crystal, space group, case, theory, remark, result
substitutional defect Cd_In in an unsupported InSe sheet one monolayer thick, -, -, rev-vdW-DF2, such values missed their lab check, transition level above valence band (+1/0) 0.10 eV; transition level below conduction band (+1/0) 1.36 eV; transition level relative to the vacuum level (+1/0) -6.06 eV; transition level above valence band (0/-1) 0.69 eV; transition level below conduction band (0/-1) 0.77 eV; transition level relative to the vacuum level (0/-1) -5.46 eV
Hf vacancy (V_Hf) in an unsupported 1T-HfS2 monolayer, -, -, rev-vdW-DF2, such values missed their lab check, transition level above valence band (0/-2) 1.00 eV; transition level below conduction band (0/-2) 0.22 eV; transition level relative to the vacuum level (0/-2) -5.52 eV
rutile (titania), -, lanthanum-on-titanium substitution, DD-RSH-CAM, less sure for a partly filled d or f shell; this method missed its lab check, transition level above valence band (+1/-1) 1.30 eV; transition level below conduction band (+1/-1) 2.78 eV
2H-MoSe2, P63/mmc, Re on Mo's site, G0W0@r²SCAN + r²SCAN+rVV10 relaxation energies, "spin-orbit coupling matters here, and is left out; less sure for a partly filled d or f shell; not converged with the cell's size; not checked against measurements", transition level above valence band (+1/0) 0.96 eV
HfZrO4 (HZO), No. 65, zinc-on-hafnium substitution, r²SCAN with HSE06 band edges + a polaron self-interaction correction, the host's gap may be too narrow; the carriers probably lie mostly on the host's atoms, transition level above valence band (-1/-2) 0.92 eV; transition level below conduction band (-1/-2) 4.38 eV
Ge on Se's site in free-standing monolayer 2H-WSe2, -, -, r²SCAN+rVV10, such values missed their lab check, transition level above valence band (-1/-2) 1.97 eV; transition level below conduction band (-1/-2) -0.27 eV; transition level relative to the vacuum level (-1/-2) -3.38 eV
tetragonal hafnia, -, fluorine interstitial defect, DD-RSH-CAM, a lower state may be missing; this method missed its lab check, transition level above valence band (+4/+3) 1.58 eV; transition level below conduction band (+4/+3) 5.74 eV; transition level above valence band (+3/+1) 2.25 eV; transition level below conduction band (+3/+1) 5.07 eV; transition level above valence band (+1/-1) 2.76 eV; transition level below conduction band (+1/-1) 4.56 eV
cubic yttria, -, "vacant oxygen site, net spin moment: 0 μB for charge +2, 1 μB for charge +1", r²SCAN, this method missed its lab check, transition level above valence band (+2/+1) 2.25 eV; transition level below conduction band (+2/+1) 2.42 eV
monoclinic ZrO2, P21/c, "Nb on Zr's site, in its lowest form at each charge", HSE06, not checked against measurements, transition level above valence band (0/-1) 4.48 eV; pressure coefficient of the transition level's height above the valence band (0/-1) 18 meV/GPa; pressure coefficient of the transition level's depth below the conduction band (0/-1) -21 meV/GPa
cobalt atom replacing tungsten in a free-standing 2H-WS2 monolayer, -, -, dielectric-dependent range-separated hybrid r²SCAN, such values missed their lab check, transition level above valence band (-1/-2) 2.75 eV; transition level below conduction band (-1/-2) 0.18 eV; transition level relative to the vacuum level (-1/-2) -3.69 eV
Pb2ZrTiO6 (PZT 50/50), No. 160, tantalum interstitial defect, G0W0@r²SCAN + r²SCAN relaxation energies, "a lower state may be missing; the guest may have taken a host atom's site; spin-orbit coupling matters here, and is left out; less sure for a partly filled d or f shell; an unsure finite-size correction; the host's gap is unsure; not converged with the cell's size; not checked against measurements", transition level above valence band (+5/+4) 2.69 eV
InGaZnO4 (IGZO), No. 10, "vacant oxygen site neighboring a silicon-on-gallium substitution, cation-ordered phase, lowest-total-energy configuration at each defect charge", r²SCAN, the pair may not be bound; its two charges lie on unlike sites or axes; not checked against measurements, transition level above valence band (+3/+1) 1.21 eV; pressure coefficient of the transition level's height above the valence band (+3/+1) -52 meV/GPa; pressure coefficient of the transition level's depth below the conduction band (+3/+1) 72 meV/GPa